Calculated properties

Crystal & System & Functional & Calculated minimum vertical gap between the valence and conduction bands [eV] \\
\hline
defect chalcopyrite ZnGa$_{2}$S$_{4}$ & on the r2SCAN structure & G₀W₀@r2SCAN & 4.01 \\